DFT results

near-interface V_Ge in a SiO2/Si0.75Ge0.25(110) stack (Si0.75Ge0.25 strained to the Si lattice), 8.7 Å from interface 1 on the Si0.75Ge0.25 side, at a site with 2 Ge and 2 Si nearest neighbours by TASK (remark: one site in one model; one charge is only metastable; the same calculation in HSE06 missed its lab check) -> transition level above valence band of Si0.75Ge0.25 (+2/+1) -0.59 eV, transition level above valence band of Si0.75Ge0.25 (+1/0) -0.34 eV, transition level above valence band of Si0.75Ge0.25 (-2/-3) 1.17 eV